Calculated properties

MgCaRb₂F₆ (space group No. 225) / PBEsol / bulk modulus 62 GPa
Ga4AlSb4As (space group I-4m2) / LDA / bulk modulus 59 GPa
Ag₂Ti (space group No. 191) / EAM (force field) / bulk modulus 116 GPa
Al₃Cu₂Ru (space group No. 123) / PET-OMat-S (machine-learned potential) / bulk modulus 139 GPa
NiMoTi₂ (space group No. 123) / EAM (force field) / bulk modulus 139 GPa
NbTa₃Sb₄O₄ (space group No. 1) / MACE-MPA-0 (machine-learned potential) / bulk modulus 81 GPa
ZnCd₂MgSSe₃ (space group No. 6) / PET-OMAD-S (machine-learned potential) / bulk modulus 53 GPa
WTi₂Ta₃ (space group No. 65) / HSE06 / bulk modulus 181 GPa